[DD-r2SCANH] InAl3As4 (P-43m), +0.8% uniaxial strain along [001]: calculated band gap = 2.26 eV
[PBEsol+DMFT] MnFe2Ge (Fm-3m): largest lasting moment of a d shell in the paramagnet = 2.779 μB, largest instantaneous moment of a d shell = 3.097 μB
[HSE] ordered Ti0.75Hf0.25 (Amm2): density of states within about 0.2 eV of the Fermi level = 0.559 states/eV per atom, mean Fermi velocity = 4.344 10⁵ m/s
[GGA-PBEsol] Gd5In (P4/mmm): volume = 29.3 Å³ per atom